| Compound | Space group | Theory | SOC-corrected r2SCAN band gap [eV] |
|---|---|---|---|
| Ag(NH3)I | P21/m | r2SCAN + SOC | 2.43 |
| Na4BaSb2 | R-3m, rhombohedral | r2SCAN + SOC | 1.26 |